{"compound": "MgSnO2", "space_group": "Pmm2", "system": "Pmm2 order with 67% unlike pairs", "method": "DFT-LDA", "ΔE relative to the Imma configuration [meV atom⁻¹]": 14.33}